{"formula": "Sb2Se3", "case": "sheet", "xc": "PBEsol", "electron affinity [eV]": 4.92}
{"formula": "Ge2SeTe", "case": "sheet, +1.5% in-plane biaxial strain", "xc": "r2SCAN+rVV10", "electron affinity [eV]": 3.67}
{"formula": "Bi2Te2Se", "case": "sheet, -2% in-plane biaxial strain", "xc": "HSE06@PBE", "electron affinity [eV]": 3.94}
{"formula": "Bi4TeSe5", "case": "sheet", "xc": "PBEsol", "remark": "doubtful", "electron affinity [eV]": 5.11}
{"formula": "SnSSe", "case": "sheet, +3% biaxial strain in its plane", "xc": "PBE", "electron affinity [eV]": 5.19}
{"formula": "Ga4SeS5", "case": "sheet", "xc": "PBE", "electron affinity [eV]": 3.76}
{"formula": "GeSe", "case": "sheet, uniaxially strained in-plane by -0.8%, normal to a shortest lattice vector", "xc": "PBE", "remark": "doubtful", "electron affinity [eV]": 3.80}
{"formula": "SnGeTe2", "case": "sheet", "xc": "rev-vdW-DF2", "electron affinity [eV]": 3.97}
{"formula": "P", "case": "sheet", "xc": "PBEsol", "electron affinity [eV]": 4.22}
{"formula": "ZrSe2", "case": "sheet", "xc": "PBEsol", "electron affinity [eV]": 5.20}
{"formula": "InI", "case": "sheet", "xc": "r2SCAN", "electron affinity [eV]": 2.54}
{"formula": "Zn2PBr", "case": "sheet, +1.5% uniaxial strain along the shortest lattice vector", "xc": "PBEsol", "remark": "doubtful", "electron affinity [eV]": 4.06}
{"formula": "HfSe3", "case": "sheet", "xc": "WC", "electron affinity [eV]": 5.17}
{"formula": "Bi3SbTe6", "case": "sheet", "xc": "PBE+D3", "electron affinity [eV]": 4.29}
{"formula": "W2Te3S", "case": "sheet, +1.5% in-plane biaxial strain", "xc": "r2SCAN", "remark": "doubtful", "electron affinity [eV]": 4.02}
{"formula": "SnGe5Te3Se3", "case": "sheet", "xc": "PBE", "remark": "doubtful", "electron affinity [eV]": 3.53}
{"formula": "BeSiCSe", "case": "sheet", "xc": "HSE06", "remark": "doubtful", "electron affinity [eV]": 4.07}
{"formula": "BiSb3S6", "case": "sheet, -0.8% in-plane biaxial strain", "xc": "HSE06", "electron affinity [eV]": 4.75}
{"formula": "SnSe2", "case": "sheet, +2.4% in-plane uniaxial strain perpendicular to the shortest lattice vector, other dimensions fixed", "xc": "WC", "electron affinity [eV]": 5.35}
{"formula": "WMoO6", "case": "sheet, +4.5% in-plane biaxial strain", "xc": "r2SCAN", "remark": "doubtful", "electron affinity [eV]": 6.99}
{"formula": "GeTe", "case": "sheet", "xc": "HSE06@PBE", "electron affinity [eV]": 3.21}
{"formula": "GeSb2Te4", "case": "sheet", "xc": "HSE06", "electron affinity [eV]": 3.98}
{"formula": "WSSe", "case": "sheet, uniaxially strained in-plane by +1%, normal to a shortest lattice vector", "xc": "PBEsol", "electron affinity [eV]": 3.73}
{"formula": "TiSSe", "case": "sheet", "xc": "PW91", "electron affinity [eV]": 5.75}
{"formula": "SnGeF8", "case": "sheet, constrained to the TiSnF8 lattice", "xc": "HSEsol", "electron affinity [eV]": 6.33}
{"formula": "Sb2Te3", "case": "sheet, +3% in-plane biaxial strain", "xc": "PBE", "electron affinity [eV]": 4.88}
{"formula": "W3S4Se2", "case": "sheet, +2.4% in-plane biaxial strain", "xc": "PBEsol", "remark": "doubtful", "electron affinity [eV]": 3.83}
{"formula": "In3GaTe4", "case": "sheet, -1.5% in-plane biaxial strain", "xc": "HSE06", "electron affinity [eV]": 3.73}
{"formula": "BiSbS3", "case": "sheet", "xc": "PBEsol", "electron affinity [eV]": 5.40}
{"formula": "InS", "case": "sheet, +0.8% in-plane biaxial strain", "xc": "PBEsol", "electron affinity [eV]": 4.57}
{"formula": "CdSnO2", "case": "sheet, on the lattice of PbSnO2", "xc": "LDA", "electron affinity [eV]": 3.53}
{"formula": "MnBi2Se4", "case": "sheet", "xc": "PBE", "electron affinity [eV]": 4.66}